Formula & Case & Method & Remark & lg(k$_{rev}$/s⁻¹), T = 250 °C \\
\hline
clean TiN(100) & reaction HfCl4 → HfCl3* + Cl* at a full inhibitor layer of acetylacetone (enol) (bound by Hacac → C5H7O2* + ½ H2; 3.4 per nm²), less one molecule per cell,, 1.78 nm² periodic slab, gas held at 10 Pa & transition-state theory on optB88-vdW//r2SCAN+rVV10 & not checked against measurements; from a constrained structure, not a true saddle; the rate leaves out the wait in a deeper state, so may be far too fast; the top may be a constrained point on the way into the layer; with estimated vibrations & -3.7 \\